Calculated properties

r2SCAN+rVV10 shifted to the HSE06 gap gives C9H14N2O2 (P21, No. 4) a static index of refraction (electronic only) of 1.62, a high-frequency dielectric constant ε∞ of 2.64, a refractive index at 589 nm of 1.64, a Δn (long-wavelength limit) of 0.124, a Δn at 589 nm of 0.134 and an Abbe value of 53.

r2SCAN shifted to the HSE06 gap gives Na3Sr2F7 (I4/mmm, No. 139) a static index of refraction (electronic only) of 1.34, a high-frequency dielectric constant ε∞ of 1.79, a refractive index at 589 nm of 1.34, a Δn (long-wavelength limit) of 0.003, a Δn at 589 nm of 0.003 and an Abbe value of 72.

r2SCAN shifted to the HSE06 gap predicts that LaBi3O4Cl4 (Amm2, No. 38) has a static index of refraction (electronic only) of 2.23, a high-frequency dielectric constant ε∞ of 4.98, a refractive index at 589 nm of 2.30, a Δn (long-wavelength limit) of 0.130, a Δn at 589 nm of 0.143 and an Abbe value of 23.

r2SCAN+U shifted to the HSE06 gap predicts that MgCo4O8 (C2/m, No. 12) has a static index of refraction (electronic only) of 2.49, a high-frequency dielectric constant ε∞ of 6.20, a refractive index at 589 nm of 2.74, a Δn (long-wavelength limit) of 0.450, a Δn at 589 nm of 0.608 and a threshold energy for direct absorption of 1 per micrometer of 2.48 eV.

r2SCAN+rVV10 shifted to the HSE06 gap gives K2HgSnTe4 (I-42m, No. 121) a static index of refraction (electronic only) of 2.88, a high-frequency dielectric constant ε∞ of 8.32, a refractive index at 589 nm of 3.60, a Δn (long-wavelength limit) of 0.414, a Δn at 589 nm of 1.131 and a threshold energy for direct absorption of 1 per micrometer of 1.61 eV.

r2SCAN+rVV10 shifted to the HSE06 gap predicts that Cu2HfBr6 (R-3) has a static index of refraction (electronic only) of 2.16, a high-frequency dielectric constant ε∞ of 4.66, a refractive index at 589 nm of 2.28, a Δn (long-wavelength limit) of 0.099, a Δn at 589 nm of 0.121 and an Abbe value of 11.

r2SCAN+rVV10 shifted to the HSE06 gap gives C16H12Cl2OS (P21, No. 4) a static index of refraction (electronic only) of 2.04, a high-frequency dielectric constant ε∞ of 4.15, a refractive index at 589 nm of 2.50, a Δn (long-wavelength limit) of 0.821, a Δn at 589 nm of 1.780 and a threshold energy for direct absorption of 1 per micrometer of 2.28 eV.

r2SCAN shifted to the HSE06 gap predicts that Cs2NaScH6 (Fm-3m, No. 225) has a static index of refraction (electronic only) of 1.76, a high-frequency dielectric constant ε∞ of 3.11, a refractive index at 589 nm of 1.81, an Abbe value of 20, a threshold energy for direct absorption of 1 per micrometer of 4.22 eV and a calculated absorption threshold measured from the band-gap energy of 0.01 eV.

r2SCAN+U shifted to the HSE06 gap gives ScCrTaO6 (P42nm, No. 102) a static index of refraction (electronic only) of 2.46, a high-frequency dielectric constant ε∞ of 6.04, a refractive index at 589 nm of 2.92, a Δn (long-wavelength limit) of 0.077, a Δn at 589 nm of 0.295 and a threshold energy for direct absorption of 1 per micrometer of 1.73 eV.

r2SCAN+rVV10 shifted to the HSE06 gap predicts that PuCl4F (I4/m, No. 87) has a static index of refraction (electronic only) of 2.03, a high-frequency dielectric constant ε∞ of 4.13, a refractive index at 589 nm of 2.27, a Δn (long-wavelength limit) of 0.514, a Δn at 589 nm of 0.759 and a threshold energy for direct absorption of 1 per micrometer of 2.31 eV.

r2SCAN+rVV10 shifted to the HSE06 gap predicts that BiCdSe2Cl (C2/m, No. 12) has a static index of refraction (electronic only) of 2.95, a high-frequency dielectric constant ε∞ of 8.71, a refractive index at 589 nm of 3.38, a Δn (long-wavelength limit) of 0.418, a Δn at 589 nm of 0.655 and a threshold energy for direct absorption of 1 per micrometer of 2.51 eV.

r2SCAN shifted to the HSE06 gap gives Li4CrVTe2O12 (P1) a static index of refraction (electronic only) of 2.23, a high-frequency dielectric constant ε∞ of 4.97, a refractive index at 589 nm of 2.49, a Δn (long-wavelength limit) of 0.081, a Δn at 589 nm of 0.236 and a threshold energy for direct absorption of 1 per micrometer of 2.01 eV.